First-principles data

gas-phase reaction MgCl(SH) → MgCl + SH / r2SCAN-D4//PBE0-D3(BJ) (remark: not checked against measurements) / bond dissociation enthalpy at 298 K 334.8 kJ/mol
the gas-phase reaction ScBr3 → ScBr2 + Br / ωB97M(2)//PBE0-D3(BJ) (remark: not checked against measurements) / bond dissociation enthalpy at 298 K 426.7 kJ/mol
the gas-phase reaction Zn(hfac)2 → Zn(hfac) + hfac, hfac: hexafluoroacetylacetonato / PBE0-D3(BJ) (remark: not checked against measurements) / bond dissociation enthalpy at 298 K 426.9 kJ/mol / reaction entropy at 298 K and 1 bar 229 J/(mol K)
gas-phase reaction InF3(OMe2) → InF3 + Me2O / r2SCAN-D4//PBE0-D3(BJ) (remark: this method missed its lab check) / bond dissociation enthalpy at 298 K 112.2 kJ/mol
gas-phase reaction RhCp(C2H4)2 → Rh(C2H4)2 + Cp / ωB97M-V//PBE0-D3(BJ) (remark: not checked against measurements; unsure, as CCSD(T) disagrees) / bond dissociation enthalpy at 298 K 328.4 kJ/mol / Gibbs energy of reaction at 298 K and 1 bar 270 kJ/mol / Gibbs energy of reaction at 500 K and 1 bar 230 kJ/mol / Gibbs energy of reaction at 700 K and 1 bar 190 kJ/mol
the gas-phase reaction LaCl → La + Cl / ωB97M-V//PBE0-D3(BJ) (remark: not checked against measurements; spin-contaminated; a ground state's spin is unsure; spin-orbit coupling is treated only roughly) / bond dissociation enthalpy at 298 K 504.1 kJ/mol / Gibbs energy of reaction at 298 K and 1 bar 477 kJ/mol / Gibbs energy of reaction at 500 K and 1 bar 458 kJ/mol / Gibbs energy of reaction at 700 K and 1 bar 439 kJ/mol
gas-phase reaction HfCl3(OEt) → HfCl2(OEt) + Cl / ωB97M(2)//PBE0-D3(BJ) (remark: not checked against measurements) / bond dissociation enthalpy at 298 K 509.4 kJ/mol
gas-phase reaction YCl2(NHMe) → YCl2 + NHMe / ωB97M-V//PBE0-D3(BJ) (remark: not checked against measurements) / bond dissociation enthalpy at 298 K 393.1 kJ/mol / Gibbs energy of reaction at 298 K and 1 bar 344 kJ/mol / Gibbs energy of reaction at 500 K and 1 bar 310 kJ/mol / Gibbs energy of reaction at 700 K and 1 bar 275 kJ/mol
gas-phase reaction Hf(NMe2)3(OSiH3) → Hf(NMe2)3 + OSiH3 / ωB97M(2)//PBE0-D3(BJ) (remark: not checked against measurements) / bond dissociation enthalpy at 298 K 594.3 kJ/mol
gas-phase reaction CuCl(OH2) → CuCl + H2O / CCSD(T)//PBE0-D3(BJ) / bond dissociation enthalpy at 298 K 126.5 kJ/mol
gas-phase reaction ZnEt2(AsH3) → ZnEt2 + AsH3 / PBE0-D3(BJ) (remark: not checked against measurements; a ligand is only loosely held) / bond dissociation enthalpy at 298 K 12.2 kJ/mol / reaction entropy at 298 K and 1 bar 116 J/(mol K)
the gas-phase reaction AlH2(NHtBu) → AlH2 + NHtBu / ωB97M(2)//PBE0-D3(BJ) (remark: not checked against measurements) / bond dissociation enthalpy at 298 K 434.2 kJ/mol
gas-phase reaction VEt4 → VEt3 + Et / ωB97M-V//PBE0-D3(BJ) / bond dissociation enthalpy at 298 K 185.6 kJ/mol / Gibbs energy of reaction at 298 K and 1 bar 130 kJ/mol / Gibbs energy of reaction at 500 K and 1 bar 90 kJ/mol / Gibbs energy of reaction at 700 K and 1 bar 51 kJ/mol
gas-phase reaction AlEt3(PMe3) → AlEt3 + PMe3 / ωB97M(2)//PBE0-D3(BJ) (remark: this method missed its lab check) / bond dissociation enthalpy at 298 K 92.4 kJ/mol
the gas-phase reaction MnCl → Mn + Cl / ωB97M(2)//PBE0-D3(BJ) / bond dissociation enthalpy at 298 K 347.8 kJ/mol
gas-phase reaction Ta(CF3)F4 → TaF4 + CF3 / ωB97M(2)//PBE0-D3(BJ) / bond dissociation enthalpy at 298 K 261.4 kJ/mol
the gas-phase reaction SeH(OMe) → SeH + OMe / ωB97M(2)//PBE0-D3(BJ) (remark: not checked against measurements) / bond dissociation enthalpy at 298 K 217.6 kJ/mol
gas-phase reaction SiCl3I → SiCl3 + I / r2SCAN-D4//PBE0-D3(BJ) / bond dissociation enthalpy at 298 K 283.7 kJ/mol
the gas-phase reaction Se(SH)2 → Se(SH) + SH / ωB97M(2)//PBE0-D3(BJ) (remark: not checked against measurements) / bond dissociation enthalpy at 298 K 216.5 kJ/mol
the gas-phase reaction Fe(PF3)3 → Fe(PF3)2 + PF3 / PBE0-D3(BJ) (remark: this method missed its lab check) / bond dissociation enthalpy at 298 K 158.8 kJ/mol / reaction entropy at 298 K and 1 bar 184 J/(mol K)
the gas-phase reaction GaMe2(NEtMe) → GaMe2 + NEtMe / CCSD(T)//PBE0-D3(BJ) (remark: not checked against measurements) / bond dissociation enthalpy at 298 K 345.8 kJ/mol
gas-phase reaction Mn(guan)2 → Mn(guan) + guan, guan: N,N'-diisopropyl-2-dimethylamidoguanidinato / ωB97M-V//PBE0-D3(BJ) (remark: not checked against measurements) / bond dissociation enthalpy at 298 K 400.4 kJ/mol / Gibbs energy of reaction at 298 K and 1 bar 333 kJ/mol / Gibbs energy of reaction at 500 K and 1 bar 285 kJ/mol / Gibbs energy of reaction at 700 K and 1 bar 236 kJ/mol
the gas-phase reaction AlMe2Cl(NHMe2) → AlMe2Cl + HNMe2 / r2SCAN-D4//PBE0-D3(BJ) (remark: this method missed its lab check) / bond dissociation enthalpy at 298 K 135.1 kJ/mol
gas-phase reaction GaCl3(CO) → GaCl3 + CO / r2SCAN-D4//PBE0-D3(BJ) (remark: this method missed its lab check) / bond dissociation enthalpy at 298 K 34.3 kJ/mol